amorphous phase of TiO2, one H2O molecule, saddle point at a single cell's diffusion bottleneck, whose center is 1.88 Å from the closest atom of the guest-free glass, closest contact d(H–O) = 1.32 Å / r2SCAN+rVV10 (remark: a learned potential made the glass; for the intact gas, which may also react with the glass; the gas reacts beyond the saddle; a lower path may be missing) / harmonic wavenumber of the guest with the glass held still (7th highest mode) 460 cm-1 / harmonic wavenumber of the guest with the glass held still (8th highest mode) 400 cm-1
amorphous indium gallium oxide (1:5 In:Ga) with one O replaced by N, at the oxygen site whose three bonds to gallium measured 1.87, 1.91 and 1.92 Å before defect formation / HSE06 (relaxed in HSE06) (remark: a learned potential made the glass; not checked against measurements, and a related check on crystals missed; one site in one model) / transition level below conduction band (+1/0) 0.80 eV / transition level below conduction band (0/-1) 0.67 eV / transition level above valence band (+1/-1) 2.48 eV / transition level above valence band (+1/0) 2.41 eV / transition level above valence band (0/-1) 2.54 eV
amorphous SiO2 surface bearing 4.1 OH groups per nm², reaction Ru(tmm)(CO)3 → Ru(tmm)(CO)2* + CO (Ru(tmm)(CO)3 = tricarbonyl(trimethylenemethane)ruthenium) at a full inhibitor layer of 1,2,4-triazole (bound by triazole + OH* → C2H2N3* + H2O; 3.4 per nm²), less one molecule per cell,, 1.45 nm² surface unit cell / rev-vdW-DF2//r2SCAN+rVV10 (remark: not checked against measurements; one patch of a glass that a learned potential made; the slab has a lower form) / transition-state energy (relative to the separated reactants) 1.41 eV / activation barrier (from the adsorbed state) 2.02 eV / shift of the transition-state energy by the inhibitor (inhibited less uninhibited surface, each at its best site) 0.32 eV / reaction energy (from the separated reactants to the adsorbed products) 1.14 eV / reaction energy (from the separated reactants to the separated products) 1.38 eV
planar-constrained layered hexagonal phase of AlN with 2.08% of the cations replaced by Mg and 2.08% of the anions by O, zero stress, one Al47MgN47O special quasirandom structure (SQS) / DFT-LDA (remark: not checked against measurements) / energy relative to the wurtzite phase 170.4 meV per formula unit
an isolated pair of neutral Mg and As atoms, lowest electronic state found, head-on collision, by centre-of-mass energy / scalar-relativistic PBE0 (remark: not checked against measurements) / distance of closest approach (at 1 eV) 1.959 Å / distance of closest approach (at 3 eV) 1.791 Å / distance of closest approach (at 10 eV) 1.522 Å / distance of closest approach (at 30 eV) 1.205 Å / distance of closest approach (at 100 eV) 0.903 Å / distance of closest approach (at 300 eV) 0.684 Å
C interstitial at SiO2/4H-SiC interfaces on the two polar faces, 0.7 Å into the 4H-SiC from interface 2, the C face, (000-1), of 4H-SiC against SiO2, bonded to 1 C + 3 Si at charge +2, bonded to 1 C + 1 H + 2 Si at charge -2 / TASK (remark: one site in one model; the same calculation in HSE06 missed its lab check) / transition level above valence band of 4H-SiC (+2/+1) 0.23 eV / transition level above valence band of 4H-SiC (+1/0) 0.82 eV
clean Cu(111), C atom (bonded to 2 H, N and C; one of 2 alike) of intact adsorbed ethylenediamine, coverage 1.14 × 10¹⁴ cm⁻² / r2SCAN on r2SCAN+rVV10 geometries (remark: the hole is probably overscreened in this small cell) / Bader charge of C (with the core hole, counting its charge) -0.77 e / adsorbate's gain of Bader electrons with the core hole (which overstates the charge transfer) 0.47
beta-Si3N4 [P63/m], Si on N's site next to a vacancy of N, charge +1, spin 1/2, on the N site with 3 Si at a mean 1.73 Å and the N site with 3 Si at a mean 1.74 Å, about C1 symmetry, nucleus: Si with 3 N at 1.73 to 1.74 Å, 3.02 Å from the atom with the most spin / DD-PBE0 on HSE06 geometries / net spin on the atom (in its Voronoi cell) 0.205 electrons
free-standing ZrO2 slab (parent phase: polar orthorhombic Pca21, orientation: (100), cation layers: 6), polar axis: c, adsorbed H2O: 4 per face, cell area: 26 Å² / r2SCAN+rVV10 (remark: this method missed its lab check) / surface energy (mean of both faces, relative to the crystal and free H2O at 0 K) -1.06 J/m2 / energy change from the bare film (per H2O taken up, negative if favorable) -1.134 eV
CuAu-I GaAlAs2, In on the Al site, ordered structure, atoms exchanged with the bulk elements / HSE06 hybrid DFT (remark: not checked against measurements) / formation energy with Fermi level in mid gap 0.70 eV / most stable charge with Fermi level in mid gap 0.00 e / formation energy with Fermi level at valence band top (charge 0) 0.70 eV
wurtzite AlN [P63mc], H on the N site, atoms exchanged with reservoirs of the pure elements / r2SCAN with HSE06 band edges (remark: not checked against measurements) / formation energy with Fermi level in mid gap 5.34 eV / most stable charge with Fermi level in mid gap 2 e
second transition state in the aqueous cleavage of the Si-Si bond of Si(SiH3)F2-SiH3 (a cluster model of silicon) by OH⁻ with N(CH3)4⁺, 3 further explicit waters, etchant at 1 mol/L, its parts already together, associative path; at this point: Si-Si breaks and H transfer / B3LYP-D4/C-PCM / Si-Si distance (bond to the leaving group) 3.474 Å / magnitude of the imaginary frequency 70 cm-1
AlH(CH3)2 on Al/Ni-terminated NiAl(110) / detailed balance with unit sticking on r2SCAN+rVV10//rev-vdW-DF2 (remark: the same calculation in rev-vdW-DF2 missed its lab check on binding energies) / log10 of the desorption rate constant in s⁻¹ (200 °C) -4.5 / log10 of the desorption rate constant in s⁻¹ (300 °C) -0.8 / log10 of the desorption rate constant in s⁻¹ (400 °C) 1.7
antipolar orthorhombic (Pbca) ZrO2 with Y on 12.5% of the cation sites and compensating vacancies on 3.12% of the O sites, with the dopants filling adjacent cation planes in turn, normal to the polar phase's b axis, no applied stress or strain, modeled with a Zr28Y4O62 cell / r2SCAN meta-GGA / shortest edge of the pseudocubic cell 5.102 Å / middle edge of the pseudocubic cell 5.144 Å / longest edge of the pseudocubic cell 5.265 Å
amorphous In-Ga-Zn oxide (In:Ga:Zn = 5:1:6), Ga atom (bonded to 4 O at 1.81 to 1.88 Å), defect-free, quenched sample 2 / LAK on r2SCAN geometries (remark: such values missed their lab check; a learned potential made the glass) / quadrupole coupling C_Q of ⁷¹Ga -23.0 MHz
Co(CH2CHCH2)(CO)2* on Si-terminated CoSi2(111) / RPBE//rev-vdW-DF2 (remark: the same calculation in rev-vdW-DF2 missed its lab check; some starts fell apart, so it may be short-lived) / formation energy (against Co(s), CH4(g), H2O(g) and H2(g)) 7.34 eV